Calculated properties

We ran r2SCAN+SOC on VZrN [P3m1, trigonal] and found that its ΔEf is -1.05 eV atom⁻¹. When AlMo2Nb [Ama2, orthorhombic] (using the WMo2Al cell parameters) is calculated with SCAN, the N(E) within ~0.2 eV of EF is 0.618 states/eV per atom. We ran r2SCAN on CdSrOSe [P6_3mc, hexagonal] and found that its ΔEf is -1.87 eV atom⁻¹. When MoWTa2C2 [Pm, monoclinic] is calculated with PBEsol, the ΔEf is -0.41 eV atom⁻¹. When La2CuSiAl6 [P4mm, tetragonal] is calculated with LAK (remark: doubtful), the N(E) within ~0.2 eV of EF is 0.455 states/eV per atom. We ran r2SCAN on PdTiGe [P-6m2, hexagonal] and found that its basal-plane ρe-ph at 300 K is 41.21 μΩ·cm, its e-ph resistivity at 300 K (I ∥ c) is 14.18 μΩ·cm, its total EPC strength λ is 0.260 and its conduction-electron mean free path at 300 K is 7.846 nm. We ran LDA on Mg4Cu2SnGe [P-6m2] and found that its N(E) within ~0.2 eV of EF is 0.360 states/eV per atom. When Te2P2Se [R-3m, rhombohedral] is calculated with MGGAC, the me* is 0.22 m_0. We ran PBEsol on SrBaLi2P2 [Imm2, orthorhombic] (remark: doubtful) and found that its me* is 0.42 m_0. When B1 GaN ((110)-plane biaxial strain: +1.5%) is calculated with HSE06, the theoretical band gap is 1.63 eV. Experiment gives unstrained GaN (P63mc) a band gap of 3.39 eV (300 K). We ran LDA on In2Sb2SeSTe4 [P2/m, monoclinic] and found that its N(E) within ~0.2 eV of EF is 0.321 states/eV per atom. When YAg2Ga2 [I4/mmm] is calculated with HSE06, the bulk modulus is 85 GPa. We ran AM05 on Ti3AlCo4 [Im-3m] and found that its magnetization M is 0.25 μB per atom. When NiBaS3 [P6_3/mmc, hexagonal] is calculated with PET-OMAD-S (machine-learned potential) (remark: without LO-TO splitting), the highest phonon wavenumber at q = 0 (without LO–TO splitting) is 339 1/cm. We ran M06-SX on AlGaScN3 [P3m1, trigonal] and found that its theoretical band gap is 2.87 eV. We ran WC on Al4P3As [Amm2, orthorhombic] ((010)-plane biaxial strain: -4.5%) and found that its theoretical band gap is 0.46 eV.